First-principles data

r²SCAN with half a core hole gives an O atom (neighbours Zn at 2.06 Å (which has 4 O), In at 2.11 Å (5 O), In at 2.15 Å (5 O), In at 2.24 Å (6 O); 2.32 Å from the defect) at an O vacancy (charge +2; the missing O was bonded to 2 In, 1 Ga and 1 Zn; nearest metals In at 2.3 Å, In at 2.3 Å, Zn at 2.5 Å, Ga at 2.9 Å and Ga at 3.2 Å) in InGaZnO$_4$ (amorphous) (remark: such values missed their lab check; a learned potential made the glass) an O K-edge XAS onset shift vs. the same atom in the defect-free structure of -0.31 eV and an O K-edge XAS spectral centroid relative to that of the same atom in the absence of the defect of -0.43 eV.